DFT results

[HSE06] BrCuO2 (R-3m, #166): N(E) within ~0.2 eV of EF = 0.288 states/eV per atom, DOS spin polarization near EF = -41.01 %, largest local spin magnetic moment μ_spin = 0.889 μ_B